Computed values

[ωB97M-V/C-PCM//B3LYP-D4] the aqueous oxidation of the Ge-H bond of GeH(GeH3)2-H (a cluster model of germanium) by H2O2 with F⁻, 3 further explicit waters, etchant at 1 mol/L, its parts already together, one-step oxidation (remark: this method missed its lab check): Gibbs energy of the reactant complex relative to the separated reactants (25 °C) = 34.2 kJ/mol, Gibbs energy of the product complex relative to the separated reactants (25 °C) = -320.0 kJ/mol
[ωB97M-V/C-PCM//B3LYP-D4] HBr-mediated Ta–O bond scission in the Ta2O5 model cluster TaO(OH)2-OTaO(OH)2 in water, 3 further explicit waters, etchant at 1 mol/L, its parts already together, a path on which the metal first binds the new group (remark: this method missed its lab check; includes the metal's uptake of water; the metal may hold too few waters; forms with a further bridge, which can be much lower, were left out): Gibbs energy of the reactant complex relative to the separated reactants (25 °C) = -122.1 kJ/mol, Gibbs energy of the first transition state relative to the separated reactants (Ta-Br forms, 25 °C) = -76.7 kJ/mol, Gibbs energy of the intermediate relative to the separated reactants (with the bond whole and a new group other than water on the metal, 25 °C) = -120.4 kJ/mol, Gibbs energy of the second transition state relative to the separated reactants (Ta-O breaks, 25 °C) = -82.6 kJ/mol, Gibbs energy of the product complex relative to the separated reactants (25 °C) = -93.2 kJ/mol
[r²SCAN-D4/SMD//B3LYP-D4] H3PO4-promoted aqueous-phase hydrolysis of the B-O linkage in the B(OH)2-OB(OH)2 cluster representing B2O3, 3 further explicit waters, etchant at 1 mol/L, associative path (remark: this method missed its lab check): Gibbs energy of the reactant complex relative to the separated reactants (25 °C) = 9.1 kJ/mol, Gibbs energy of the first transition state relative to the separated reactants (B-O forms, 25 °C) = 38.5 kJ/mol, Gibbs energy of the intermediate relative to the separated reactants (adduct, 25 °C) = 25.5 kJ/mol, Gibbs energy of the second transition state relative to the separated reactants (B-O breaks and 2 H transfers, 25 °C) = 28.2 kJ/mol, Gibbs energy of the product complex relative to the separated reactants (25 °C) = 4.4 kJ/mol
[DLPNO-CCSD(T)/CBS//B3LYP-D4 plus ωB97M-V/SMD solvation] the aqueous cleavage of the Si-O bond of Si(CH2Cl)(OH)2-OSiH3 (a cluster model of a low-k film or a silane's monolayer) by HF, 3 further explicit waters, etchant at 1 mol/L, associative path (remark: this method missed its lab check): Gibbs energy of the reactant complex relative to the separated reactants (25 °C) = 26.1 kJ/mol, Gibbs energy of the first transition state relative to the separated reactants (Si-F forms and 2 H transfers, 25 °C) = 65.7 kJ/mol, Gibbs energy of the first intermediate relative to the separated reactants (adduct, 25 °C) = 58.3 kJ/mol, Gibbs energy of the second intermediate relative to the separated reactants (adduct, 25 °C) = 49.6 kJ/mol, Gibbs energy of the product complex relative to the separated reactants (25 °C) = 15.2 kJ/mol
[ωB97M-V/C-PCM//B3LYP-D4] Ga–O bond cleavage in Ga(OH)2(H2O)-OGa(OH)2(H2O) (a cluster model of Ga2O3) by H2O2 in aqueous solution with the reagent's O–O bond left intact, 3 further explicit waters, etchant at 1 mol/L, a path on which the metal first binds the new group (remark: this method missed its lab check; includes the metal's uptake of water; the metal may hold too few waters; forms with a further bridge, which can be much lower, were left out): Gibbs energy of the reactant complex relative to the separated reactants (25 °C) = -9.4 kJ/mol, Gibbs energy of the first intermediate relative to the separated reactants (with the bond whole and a new group other than water on the metal, 25 °C) = 15.3 kJ/mol, Gibbs energy of the second intermediate relative to the separated reactants (with the bond whole and a new group other than water on the metal, 25 °C) = -9.4 kJ/mol, Gibbs energy of the third transition state relative to the separated reactants (Ga-O breaks, 25 °C) = 22.3 kJ/mol, Gibbs energy of the product complex relative to the separated reactants (25 °C) = 13.5 kJ/mol
[LC-ωPBE-D3(BJ)/SMD//B3LYP-D4] aqueous cleavage of the Si-O bond of Si(OH)3-OH by F⁻ with NH4⁺, 3 further explicit waters, etchant at 1 mol/L, its parts already together, associative path (remark: this method missed its lab check): Gibbs energy of the reactant complex relative to the separated reactants (25 °C) = 15.6 kJ/mol, Gibbs energy of the first transition state relative to the separated reactants (Si-F forms, 25 °C) = 48.6 kJ/mol, Gibbs energy of the intermediate relative to the separated reactants (adduct, 25 °C) = 31.8 kJ/mol, Gibbs energy of the second transition state relative to the separated reactants (Si-O breaks and H transfer, 25 °C) = 63.2 kJ/mol, Gibbs energy of the product complex relative to the separated reactants (25 °C) = 32.1 kJ/mol
[ωB97M-V/SMD//B3LYP-D4] neutral Ge–Si bond hydrolysis in GeH2(OH)–SiH3 (SiGe cluster model) in water, 3 further explicit waters, in pure water, direct path with no adduct (remark: this method missed its lab check): Gibbs energy of the reactant complex relative to the separated reactants (25 °C) = 13.8 kJ/mol, Gibbs energy of the first transition state relative to the separated reactants (Ge-O forms, Ge-Si breaks and H transfer, 25 °C) = 168.4 kJ/mol, Gibbs energy of the intermediate relative to the separated reactants (with the bond broken and a new group on the center, 25 °C) = 151.4 kJ/mol, Gibbs energy of the product complex relative to the separated reactants (25 °C) = -8.0 kJ/mol
[PBE0-D3(BJ)/SMD//B3LYP-D4] the aqueous cleavage of the In-N bond of In(OH)2(H2O)-NHIn(OH)2(H2O) (a cluster model of InN) by water, 3 further explicit waters, in pure water, hydrolysis (remark: this method missed its lab check; includes the metal's uptake of water; the metal may hold too few waters; forms with a further bridge, which can be much lower, were left out): Gibbs energy of the reactant complex relative to the separated reactants (25 °C) = -28.1 kJ/mol, Gibbs energy of the transition state relative to the separated reactants (In-N breaks, 25 °C) = 28.7 kJ/mol, Gibbs energy of the product complex relative to the separated reactants (25 °C) = -26.7 kJ/mol
[LC-ωPBE-D3(BJ)/SMD//B3LYP-D4] aqueous cleavage of the Si-C bond of Si(OH)3-C≡CH (a cluster model of a low-k film, as made or after a plasma) by HF, 3 further explicit waters, etchant at 1 mol/L, associative path (remark: this method missed its lab check): Gibbs energy of the reactant complex relative to the separated reactants (25 °C) = 16.6 kJ/mol, Gibbs energy of the first transition state relative to the separated reactants (Si-F forms and 2 H transfers, 25 °C) = 54.9 kJ/mol, Gibbs energy of the intermediate relative to the separated reactants (adduct, 25 °C) = 35.7 kJ/mol, Gibbs energy of the second transition state relative to the separated reactants (Si-C breaks and 2 H transfers, 25 °C) = 92.7 kJ/mol, Gibbs energy of the product complex relative to the separated reactants (25 °C) = -63.8 kJ/mol
[DLPNO-CCSD(T)/CBS//B3LYP-D4 plus ωB97M-V/SMD solvation] B–O bond cleavage in B(OH)2-OSi(OH)3 (a borosilicate glass cluster model) by HF in aqueous solution, 3 further explicit waters, etchant at 1 mol/L, associative path (remark: this method missed its lab check): Gibbs energy of the reactant complex relative to the separated reactants (25 °C) = 18.2 kJ/mol, Gibbs energy of the first transition state relative to the separated reactants (B-F forms and H transfer, 25 °C) = 60.1 kJ/mol, Gibbs energy of the first intermediate relative to the separated reactants (adduct, 25 °C) = 28.9 kJ/mol, Gibbs energy of the second intermediate relative to the separated reactants (adduct, 25 °C) = 38.2 kJ/mol, Gibbs energy of the third transition state relative to the separated reactants (B-O breaks, 25 °C) = 43.3 kJ/mol, Gibbs energy of the product complex relative to the separated reactants (25 °C) = 11.4 kJ/mol
[PBE0-D3(BJ)/SMD//B3LYP-D4] H3O⁺-assisted Si–N bond scission by HF in water at a corner SiH-NH unit of the silicon nitride cage cluster Si4(NH)6 with its remaining corners capped by H, 3 further explicit waters, etchant at 1 mol/L, its parts already together, associative path (remark: this method missed its lab check): Gibbs energy of the reactant complex relative to the separated reactants (25 °C) = -27.0 kJ/mol, Gibbs energy of the intermediate relative to the separated reactants (adduct, 25 °C) = -88.1 kJ/mol, Gibbs energy of the product complex relative to the separated reactants (25 °C) = -155.3 kJ/mol
[ωB97M-V/SMD//B3LYP-D4] aqueous oxidation of the Si-H bond of SiH-H on an edge of a ten-atom cage cut from silicon and capped with H, as on a (100) face (a cluster model of silicon) by peracetic acid, 3 further explicit waters, etchant at 1 mol/L, multistep oxidation (remark: this method missed its lab check): Gibbs energy of the reactant complex relative to the separated reactants (25 °C) = 20.4 kJ/mol, Gibbs energy of the intermediate relative to the separated reactants (adduct, 25 °C) = 91.5 kJ/mol, Gibbs energy of the second transition state relative to the separated reactants (H-O forms, Si-H breaks, O-O breaks and H transfer, 25 °C) = 134.5 kJ/mol, Gibbs energy of the product complex relative to the separated reactants (25 °C) = -391.9 kJ/mol
[PBE0-D3(BJ)/SMD//B3LYP-D4] the aqueous oxidation of the Ge-Si bond of GeH2(SiH3)-SiH3 (a cluster model of SiGe) by H2SO5, 3 further explicit waters, etchant at 1 mol/L, its parts already together, one-step oxidation (remark: this method missed its lab check): Gibbs energy of the reactant complex relative to the separated reactants (25 °C) = 30.3 kJ/mol, Gibbs energy of the transition state relative to the separated reactants (Ge-O forms, Si-O forms, Ge-Si breaks, O-O breaks and 2 H transfers, 25 °C) = 108.9 kJ/mol, Gibbs energy of the product complex relative to the separated reactants (25 °C) = -401.8 kJ/mol
[r²SCAN-D4/SMD//B3LYP-D4] cleavage of the Si–Si bond in the Si cluster model Si(SiH3)(OH)2-SiH3 by H3PO4 in water, 3 further explicit waters, etchant at 1 mol/L, direct path with no adduct (remark: this method missed its lab check): Gibbs energy of the reactant complex relative to the separated reactants (25 °C) = 7.7 kJ/mol, Gibbs energy of the transition state relative to the separated reactants (Si-O forms, Si-Si breaks and 3 H transfers, 25 °C) = 86.2 kJ/mol, Gibbs energy of the product complex relative to the separated reactants (25 °C) = -93.4 kJ/mol
[PBE0-D3(BJ)/SMD//B3LYP-D4] Si-Si bond oxidation by H2O2 in water (silicon cluster model SiH2(OH)-Si(SiH3)3), 3 further explicit waters, etchant at 1 mol/L, multistep oxidation (remark: this method missed its lab check): Gibbs energy of the reactant complex relative to the separated reactants (25 °C) = 16.1 kJ/mol, Gibbs energy of the first transition state relative to the separated reactants (Si-O forms and H transfer, 25 °C) = 69.3 kJ/mol, Gibbs energy of the second intermediate relative to the separated reactants (adduct, 25 °C) = 39.8 kJ/mol, Gibbs energy of the third transition state relative to the separated reactants (Si-O forms, Si-Si breaks, O-O breaks and H transfer, 25 °C) = 69.3 kJ/mol, Gibbs energy of the product complex relative to the separated reactants (25 °C) = -459.5 kJ/mol
[ωB97M-V/SMD//B3LYP-D4] the aqueous oxidation of the Ge-Ge bond of GeH(SiH3)2-GeH3 (a cluster model of SiGe) by H2O2, 3 further explicit waters, etchant at 1 mol/L, one-step oxidation (remark: this method missed its lab check): Gibbs energy of the reactant complex relative to the separated reactants (25 °C) = 29.2 kJ/mol, Gibbs energy of the product complex relative to the separated reactants (25 °C) = -316.7 kJ/mol